DFT results

| Formula | Symmetry | Case | Functional | Remark | Result |
|---|---|---|---|---|---|
| ordered In0.5Al0.5Sb | R3m | germanium on the aluminum site, 1 in every 7 substituted | DFT (PBEsol) | - | calculated HOMO-LUMO gap 0.000 eV |
| Ba2ThCu2S5 | C2/m | neutral S-on-Cu antisite, 30-atom cell | DSH | - | calculated HOMO-LUMO gap 1.838 eV; cell spin magnetic moment 1 μ_B; maximum local spin moment 0.777 μ_B |
| ordered In0.5Ga0.5Sb | Pmn21 | - | OFR2 | - | calculated HOMO-LUMO gap 0.030 eV |
| In4Al2N5P | P3m1 | C substituting for N (site 5 of 5), 1 in 15 | PBEsol+D3(BJ) | - | calculated HOMO-LUMO gap 0.000 eV |
| Mo3Te4 | R-3 | - | HSE06 hybrid DFT | doubtful | calculated HOMO-LUMO gap 0.135 eV |
| alpha-MoO3 | Pnma | Re substituting for Mo, 25% Re | rVV10 | - | calculated HOMO-LUMO gap 0.000 eV |
| lanthanum zinc platinum oxide La2ZnPtO6 | C2/m | gallium on the zinc site, 1 in every 4 substituted | HSE06 hybrid DFT | - | calculated HOMO-LUMO gap 0.034 eV |
| copper zinc indium sulfide Cu2ZnIn2S5 | P1 | - | DFT (PBEsol) | - | calculated HOMO-LUMO gap 0.000 eV |